DFT results

| Compound | Symmetry | Theory | Result |
|---|---|---|---|
| In2BiAs | I-42d, #122 | r²SCAN+rVV10 | Δa/a (%) per 1% ΔV/V 0.33; percentage change in lattice constant c for a volume change of 1% 0.33 |
| barium metaniobate | C222_1, #20 | r2SCAN | Δa/a (%) per 1% ΔV/V 0.49; percent change in lattice parameter b per 1% change in volume 0.21; percentage change in lattice constant c for a volume change of 1% 0.30 |
| Ba3V2O8 | R-3m | r2SCAN | Δa/a (%) per 1% ΔV/V 0.40; percentage change in lattice constant c for a volume change of 1% 0.20 |
| LaCrO3 | R-3c | r²SCAN+U | Δa/a (%) per 1% ΔV/V 0.32; percentage change in lattice constant c for a volume change of 1% 0.37 |
| Zr3GaO | Cmcm, #63 | r2SCAN | Δa/a (%) per 1% ΔV/V 0.29; percent change in lattice parameter b per 1% change in volume 0.42; percentage change in lattice constant c for a volume change of 1% 0.29 |
| MgFe6Ge6 | P6/mmm, #191 | r2SCAN | Δa/a (%) per 1% ΔV/V 0.36; percentage change in lattice constant c for a volume change of 1% 0.28 |
| Sr3Ga2O6 | I4/mmm, #139 | r2SCAN | Δa/a (%) per 1% ΔV/V 0.31; percentage change in lattice constant c for a volume change of 1% 0.39 |
| BaP3 | C2/m, #12 | r²SCAN+rVV10 | Δa/a (%) per 1% ΔV/V 0.37; percent change in lattice parameter b per 1% change in volume 0.31; percentage change in lattice constant c for a volume change of 1% 0.25 |
| LaMgCu2 | P6_3/mmc, #194 | r2SCAN | Δa/a (%) per 1% ΔV/V 0.20; percentage change in lattice constant c for a volume change of 1% 0.59 |
| α-gallium(II) telluride | - | r²SCAN+rVV10 | Δa/a (%) per 1% ΔV/V 0.61; percent change in lattice parameter b per 1% change in volume 0.11; percentage change in lattice constant c for a volume change of 1% 0.45 |
| V3AlC2 | P6_3/mmc, #194 | r2SCAN | Δa/a (%) per 1% ΔV/V 0.33; percentage change in lattice constant c for a volume change of 1% 0.34 |
| yttrium dioxymonocyanamide | P-3m1, #164 | r2SCAN | Δa/a (%) per 1% ΔV/V 0.38; percentage change in lattice constant c for a volume change of 1% 0.25 |
| Ag2Al2Se3S | C2 | r2SCAN | Δa/a (%) per 1% ΔV/V 0.32; percent change in lattice parameter b per 1% change in volume 0.16; percentage change in lattice constant c for a volume change of 1% 0.39 |
| CsAg(NO3)2 | C2/m, #12 | r2SCAN | Δa/a (%) per 1% ΔV/V 0.41; percent change in lattice parameter b per 1% change in volume 0.32; percentage change in lattice constant c for a volume change of 1% 0.38 |
| Hf3Si2 | P4/mbm, #127 | r2SCAN | Δa/a (%) per 1% ΔV/V 0.28; percentage change in lattice constant c for a volume change of 1% 0.44 |
| Ag2SeF6 | C2/m, #12 | r2SCAN | Δa/a (%) per 1% ΔV/V 0.49; percent change in lattice parameter b per 1% change in volume 0.29; percentage change in lattice constant c for a volume change of 1% 0.58 |